When the (110) surface of Ag2TeSe2 [C2/m] is calculated with r2SCAN+rVV10, the vacuum work function is 4.64 eV.
When Mo3NiB3 [Cmcm] is calculated with DFT (r2SCAN), the theoretical density is 8.78 g/cc, the E_hull (compound itself excluded from the hull) is -3 meV per atom, the atomization energy per atom is 6.24 eV atom⁻¹ and the electronic density of states at the Fermi level N(EF) is 0.35 per eV per atom.
We ran DFT (r2SCAN) on Ba2NiWO6 [Fm-3m] and found that its ΔHf is -2.62 eV atom⁻¹.
When a (20-1)-oriented Cu2CdSnTeS3 surface [Cm] is calculated with DFT (r2SCAN) (remark: may be polar), the surface energy γ is 0.42 J m-2.
When Co2ZnSn [Fm-3m] is calculated with r2SCAN+rVV10, with independent particles, the film k at 365 nm is 1.55 and the film n at 365 nm is 2.69.
We ran DFT (PBEsol) on La2Hf2O7 pyrochlore and found that its calculated minimum direct band gap is 4.21 eV and its calculated band gap in the presence of spin-orbit coupling is 4.13 eV. Experiment gives La2Hf2O7 (Fd-3m) a band gap of 5.6 eV (film, photoconductivity).
When CrPSe3 [C2/m] is calculated with r2SCAN+rVV10, the V/N is 22.0 Å3/atom.
We ran DFT (r2SCAN) on Ac4GaSi3 [Pmm2] and found that its V/N is 29.3 Å3/atom.
We ran DFT (r2SCAN) on the (001) surface of HoCrO3 [Pnma] and found that its surface energy γ is 1.88 J m-2.
We ran hybrid DFT (HSE06) on In5SnSb3Te [P1] (remark: without spin-orbit coupling) and found that its calculated Eg is 0.23 eV.
We ran DFT (r2SCAN) on a (311)-oriented BaSrLuBiO6 surface [F-43m] and found that its surface energy γ is 1.09 J m-2.
When Cs12K3Au4 [Im-3m] is calculated with revTPSS, the magnetization M is 0.00 μB per atom.
We ran hybrid DFT (HSE06) on MgCd3Te4 [I-42m] and found that its calculated Eg is 1.95 eV.
We ran derived from AMSET without the carriers' screening of phonons (r2SCAN's bands fitted to HSE06's, with spin-orbit coupling), and from the phonons' Boltzmann equation (r2SCAN+rVV10) on KGaSb4 [Pnma] and found that its peak p-type ZT at 600 K with the lattice thermal conductivity scaled from 300 K is 0.565.
When ZnMnF6 [R-3] is calculated with r2SCAN+U, the thermal-conductivity-weighted median phonon mean free path Λ50 at 300 K (Boltzmann transport, r2SCAN with Hubbard U) is 18.4 nm and the relative weight of four-phonon processes in the scattering of heat-conducting phonons at 300 K (r2SCAN+U Boltzmann transport) is 12.0 %.
When YPd2B2C [I4/mmm] is calculated with DFT (r2SCAN), the calculated Eg is 0.00 eV. Experimentally, YPd2B2C (I4/mmm) has a band gap of 0 eV (a metal, no gap).